r2SCAN with HSE06 band edges gives a barium self-interstitial in CaFe2O4-type BaLa2O4 (growth conditions giving the lowest defect formation energy) a formation energy with Fermi level in mid gap of 1.83 eV.

r2SCAN predicts that Rb2ScSi4O10F (space group I4/m) (at 300 kelvin) has a lattice thermal conductivity of 2.0 W/(m K), an isotopically pure lattice thermal conductivity of 2.0 W/(m K), a lattice thermal conductivity in 100 nm grains of 1.8 W/(m K), a lattice thermal diffusivity of 1.0 mm²/s and a heat capacity weighted anharmonic linewidth percent of frequency of 2.4.

r2SCAN+SOC predicts that K2Cu2MnTe4 (space group C2/m) has an orbital moments (spins along [0.84 0 1], Cu) of 0.002 μB, an orbital moments (spins along [0.84 0 1], Mn) of 0.053 μB and an orbital moments (spins along b, Mn) of 0.038 μB.

r2SCAN0 gives VCo3 (space group P63/mmc) a formation energy of -0.19 eV/atom.

r2SCAN predicts that the 121Sb Mössbauer spectrum of Ca5Al2Sb (space group I4/mcm) has an isomer shift against InSb (Sb) of 1.16 mm/s, a quadrupole coupling (Sb) of 0.05 mm/s, a field gradient Vzz (Sb) of -0.112 ×10²¹ V/m² and a field gradient's asymmetry (Sb) of 0.00.

HSE06 predicts that Ca3SbO6 (space group R-3) has a computed band gap of 0.23 eV.

r2SCAN+rVV10 gives Au2Bi3 (space group C2/c) a field gradient Vzz (Au) of -1.36 ×10²¹ V/m², a field gradient's asymmetry (Au) of 0.75, a quadrupole coupling size (Au) of 18.0 MHz and a highest NQR line (Au) of 9.82 MHz.

r2SCAN+SOC predicts that Cr2MnRu (space group P4mm) has an orbital moments (spins along c, Mn) of 0.015 μB, an orbital moments (spins along c, Ru) of 0.077 μB, an orbital moments (spins along a, Mn) of 0.014 μB and an orbital moments (spins along a, Ru) of 0.049 μB.

r2SCAN with HSE06 band edges predicts that the CoSi/Ga2AsSb(001) metal-semiconductor junction (remark: this method failed a lab check: a barrier's change between two contacts on one III–V crystal; this method failed a lab check: a barrier's change between two nitrides or other such compounds on Si or Ge) has an electron barrier of 0.09 eV and a hole barrier of 0.32 eV.

r2SCAN with HSE06 band edges gives W on Ta's site in SrGaTaO5 (space group C2/c) an emission width at 300 K (hole capture at charge 0) of 0.73 eV.

r2SCAN predicts that CoPd3Pt4 (space group I4/mmm) has a mean Bader basin volume (Co) of 10.0 Å³, a mean Bader basin volume (Pd) of 14.1 Å³ and a mean Bader basin volume (Pt) of 16.5 Å³.

r2SCAN+rVV10 predicts that LaGa2(10-12) grown on SiC(100) (F-43m) has a shortest distance across of 2.02 Å.

r2SCAN+SOC gives MnCo8 (space group I4/mmm) an orbital moments (spins along c, Mn) of 0.016 μB and an orbital moments (spins along a, Mn) of 0.020 μB.

r2SCAN+U gives Sr2NiIrO6 (space group P1) a quadrupole coupling size (Ir) of 29.4 MHz and a highest NQR line (Ir) of 15.4 MHz.

r2SCAN+SOC predicts that YFe6Si6 (space group P6/mmm) has a magnetic anisotropy constant of 0.10 MJ/m³ and a magnetic anisotropy energy of 0.017 meV per magnetic atom.

r2SCAN+SOC gives conduction electrons in Ba7Cl2F12 (space group P-6) a Seebeck coefficient at 300 K (doping 1e+21 per cm³) of -8 μV/K.

r2SCAN+rVV10 predicts that Si5H8Cl4 (space group I-4) has a rms displacement at 298 K (Si, c) of 0.148 Å, a rms displacement at 298 K (Si, perpendicular to c) of 0.149 Å, a rms displacement at 298 K (H, c) of 0.230 Å, a rms displacement at 298 K (H, perpendicular to c) of 0.238 Å, a rms displacement at 298 K (Cl, c) of 0.180 Å and a rms displacement at 298 K (Cl, perpendicular to c) of 0.171 Å.

r2SCAN gives Y6Pt2C (space group P21/c) a field gradient Vzz (Pt) of 20.3 ×10²¹ V/m² and a field gradient's asymmetry (Pt) of 0.33.

HSE06 gives Ba2NiRuO6 (space group Fm-3m) a sizes of the largest moments within atomic spheres (Ni) of 1.77 μB, a sizes of the largest moments within atomic spheres (Ru) of 1.22 μB and a sizes of the largest moments within atomic spheres (O) of 0.13 μB.

r2SCAN with HSE06 band edges predicts that lanthanum on the barium site in BaY4Si5O17 (space group P21/m) (growth conditions giving the lowest defect formation energy) (remark: further charges may be stable) has a formation energy with Fermi level at valence band top (charge +1) of -3.68 eV and a formation energy with Fermi level at valence band top (charge 0) of 2.01 eV.

r2SCAN+SOC predicts that hexagonal Gd2O2S (space group P-3m1) has an orbital moments (spins along a, Gd) of 0.015 μB and an orbital moments (spins along [122], Gd) of 0.015 μB.

r2SCAN predicts that TiTa2Pt (space group Ama2) has a field gradient Vzz (Pt) of -3.15 ×10²¹ V/m² and a field gradient's asymmetry (Pt) of 0.68.

r2SCAN+rVV10 gives Rb3Sr2NpTe6 (space group C2/m) a mean Bader basin volume (Rb) of 30.4 Å³, a mean Bader basin volume (Sr) of 20.8 Å³, a mean Bader basin volume (Np) of 22.4 Å³ and a mean Bader basin volume (Te) of 54.0 Å³.

r2SCAN+SOC gives V4Cr3Pt (space group P4/mmm) a magnetic anisotropy constant of -0.62 MJ/m³ and a magnetic anisotropy energy of -0.058 meV per magnetic atom.

r2SCAN predicts that BaSrV4N8 (space group P-31m) has a rms displacement at 298 K (Ba, c) of 0.083 Å, a rms displacement at 298 K (Ba, perpendicular to c) of 0.090 Å, a rms displacement at 298 K (Sr, c) of 0.078 Å, a rms displacement at 298 K (Sr, perpendicular to c) of 0.098 Å, a rms displacement at 298 K (V, c) of 0.068 Å and a rms displacement at 298 K (V, perpendicular to c) of 0.064 Å.

r2SCAN+rVV10 gives Hg2SnF6 (space group P-1) a field gradient Vzz (Hg) of -31.3 ×10²¹ V/m², a field gradient's asymmetry (Hg) of 0.45, a quadrupole coupling size (Hg) of 293 MHz and a highest NQR line (Hg) of 151 MHz.

r2SCAN gives the Mössbauer hyperfine parameters of 193Ir in V2IrN (space group R-3m) a quadrupole splitting (Ir) of -2.12 mm/s, a field gradient Vzz (Ir) of -13.8 ×10²¹ V/m² and a field gradient's asymmetry (Ir) of 0.00.

r2SCAN+rVV10 with HSE06 band edges gives O vacancy in Au2(SeO3)2(SeO4) (space group Cmc21) (site 4a at 0 0.29 0.81, in equilibrium with the phases into which the crystal would decompose) (remark: further charges may be stable) a formation energy with Fermi level at valence band top (charge +2) of -0.74 eV and a formation energy with Fermi level at valence band top (charge 0) of 0.42 eV.

r2SCAN predicts that BaRuIrGe2 (space group I-4m2) has a quadrupole coupling size (Ru) of 35.2 MHz, a highest NQR line (Ru) of 10.5 MHz, a field gradient Vzz (Ir) of 17.5 ×10²¹ V/m², a field gradient's asymmetry (Ir) of 0.00, a quadrupole coupling size (Ir) of 346 MHz and a highest NQR line (Ir) of 173 MHz.

r2SCAN+SOC predicts that Cr3Rh (space group Pm-3n) has an orbital moments (spins along [1 −1 −1], Cr) of -0.008 μB and an orbital moments (spins along [110], Cr) of -0.008 μB.

r2SCAN predicts that Mg5AuZn4 (space group P4/mmm) has a field gradient Vzz (Au) of -2.68 ×10²¹ V/m², a field gradient's asymmetry (Au) of 0.00, a quadrupole coupling size (Au) of 35.4 MHz and a highest NQR line (Au) of 17.7 MHz.

r2SCAN gives the Mössbauer hyperfine parameters of 193Ir in CoIr2 (space group Immm) a quadrupole splitting (Ir) of -0.69 mm/s, a field gradient Vzz (Ir) of -4.07 ×10²¹ V/m² and a field gradient's asymmetry (Ir) of 0.80.